Crystal, Space group, System, Functional, Result, observed
potassium tetrabromoplatinate, P4/mmm, "Se-for-Br substitution, 12.5% Se-doped, at a (001) biaxial strain of +2.4% (ordered structure's axes)", DFT-PBE, lattice parameter along the a axis 7.679 angstrom; lattice constant c 4.349 angstrom; average distance from the dopant site to its nearest neighbor 2.364 angstrom; per-atom volume change ΔV/V0 -1.182 %, -
ordered Sn₀.₂₅Si₁.₂₅Ge₀.₅C, P1, -, DFT-PBEsol, lattice parameter along the a axis 3.221 angstrom; b lattice parameter 5.736 angstrom; lattice constant c 9.299 angstrom, -
Au₂Cu, P3̄m1, -, DFT-PBE, lattice parameter along the a axis 2.911 angstrom; lattice constant c 6.721 angstrom; density 15.40 g/cc; mean nearest-neighbour distance 2.696 angstrom; shortest nearest-neighbor distance 2.696 angstrom, -
RuGe, Pm-3m, -, DFT-PBEsol, lattice parameter along the a axis 2.997 angstrom; density 10.71 g/cc; mean nearest-neighbour distance 2.595 angstrom; shortest nearest-neighbor distance 2.595 angstrom, -
ordered Si₀.₂₅Ge₀.₇₅, P3m1, "Bi-for-Si substitution (site 2 of 2), -0.75% equibiaxial strain parallel to (0001), Bi doping level 25%", DFT (LDA), "lattice parameter along the a axis 3.892 angstrom; lattice constant c 13.54 angstrom; doped-site bond distance d_avg, averaged over the 4 nearest neighbours 2.758 angstrom; per-atom volume change ΔV/V0 4.951 %", -
Mg2CdZnO4, Pm, -, DFT-PBEsol, lattice parameter along the a axis 5.320 angstrom; b lattice parameter 3.329 angstrom; lattice constant c 5.816 angstrom; density 4.682 g/cc; mean nearest-neighbour distance 1.990 angstrom; β (conventional cell) 90.42 degrees, -
Al4P3As, Pm, "Ge substituting for Al (site 5 of 8), 12.5% Ge", DFT-PBEsol, "lattice parameter along the a axis 9.548 angstrom; b lattice parameter 3.917 angstrom; lattice constant c 9.572 angstrom; doped-site bond distance d_avg, averaged over the 4 nearest neighbours 2.413 angstrom; per-atom volume change ΔV/V0 0.038 %", -
GeSiO4, P-421m, "N substituting for O (next to 2 Ge and 1 Si), 6.25% N", DFT-PBEsol, "lattice parameter along the a axis 4.314 angstrom; lattice constant c 5.605 angstrom; doped-site bond distance d_avg, averaged over the 3 nearest neighbours 1.866 angstrom; per-atom volume change ΔV/V0 0.833 %", -
Si₅C₃, Pm, -, DFT-r2SCAN, lattice parameter along the a axis 5.736 angstrom; b lattice parameter 3.159 angstrom; lattice constant c 5.898 angstrom, -
ordered Sc₀.₅In₀.₅N, R3̄m, -2% biaxial strain in the (0001) plane ({111} of the parent cubic lattice), DFT-PBEsol, lattice parameter along the a axis 3.187 angstrom; lattice constant c 15.75 angstrom, -
ordered Si₀.₅Sn₀.₂₅Ge₀.₂₅, P4̄m2, "Bi-for-Ge substitution, on 1 of 8 sublattice sites", DFT-r2SCAN, "lattice parameter along the a axis 4.128 angstrom; lattice constant c 5.831 angstrom; doped-site bond distance d_avg, averaged over the 4 nearest neighbours 2.722 angstrom; per-atom volume change ΔV/V0 2.822 %", -
Lu₃AlO₆, R3̄, -, DFT-PBEsol, lattice parameter along the a axis 9.038 angstrom; lattice constant c 10.40 angstrom; density 8.770 g/cc; mean nearest-neighbour distance 2.007 angstrom; average distance from Al to its 6 nearest neighbors 1.945 angstrom, -
Ta₃TiC₄, C2/m, "S-for-C substitution (next to 5 Ta and 1 Ti), dopant: S, 6.25%", DFT-PBEsol, "lattice parameter along the a axis 10.44 angstrom; b lattice parameter 3.153 angstrom; lattice constant c 5.445 angstrom; doped-site bond distance d_avg, averaged over the 6 nearest neighbours 2.417 angstrom; per-atom volume change ΔV/V0 2.806 %", -
ZrAgCu₄, F4̄3m, "Ta-for-Zr substitution, on 1 of 4 sublattice sites", DFT-PBEsol, "lattice parameter along the a axis 6.878 angstrom; doped-site bond distance d_avg, averaged over the 16 nearest neighbours 2.858 angstrom; per-atom volume change ΔV/V0 -1.159 %", -
Sn₂Ge₄Se₃Te₃, Cm, "Bi-for-Sn substitution, on 1 of 6 sublattice sites", DFT-PBEsol, "lattice parameter along the a axis 7.112 angstrom; b lattice parameter 12.47 angstrom; lattice constant c 7.402 angstrom; doped-site bond distance d_avg, averaged over the 6 nearest neighbours 3.057 angstrom; per-atom volume change ΔV/V0 0.076 %", -
zircon-type ZrSiO₄, -, -, DFT-PBEsol, lattice parameter along the a axis 6.618 angstrom; lattice constant c 5.986 angstrom, "a = 6.604, c = 5.979 Å (zircon, synthetic)"